Calculated properties

monoclinic KH₃P₂O₆ (No. 14) by DFT-r2SCAN -> Pugh's ratio B/G 2.27, v_l 4.33 km s⁻¹, shear-wave speed c_s 2.28 km s⁻¹, v_m 2.55 km s⁻¹, T_D 325 K, minimum phonon thermal conductivity 0.91 W m⁻¹ K⁻¹
rhombohedral TiTa₃Fe₈ (No. 160) by DFT-r2SCAN (remark: metallic, and in good metals electrons carry most of the heat) -> Pugh's ratio B/G 1.79, v_l 5.44 km s⁻¹, shear-wave speed c_s 3.08 km s⁻¹, v_m 3.42 km s⁻¹, T_D 430 K, minimum phonon thermal conductivity 1.1 W m⁻¹ K⁻¹
Y3Zr2TaN6 (C2/m) by DFT-r2SCAN (remark: metallic, and in good metals electrons carry most of the heat) -> Pugh's ratio B/G 1.43, v_l 7.54 km s⁻¹, shear-wave speed c_s 4.54 km s⁻¹, v_m 5.02 km s⁻¹, T_D 639 K, minimum phonon thermal conductivity 1.7 W m⁻¹ K⁻¹
monoclinic Y₆Sb₂As₃Te (No. 12) by r²SCAN+rVV10 (remark: metallic, and in good metals electrons carry most of the heat) -> Pugh's ratio B/G 1.50, v_l 4.94 km s⁻¹, shear-wave speed c_s 2.93 km s⁻¹, v_m 3.25 km s⁻¹, T_D 323 K, minimum phonon thermal conductivity 0.67 W m⁻¹ K⁻¹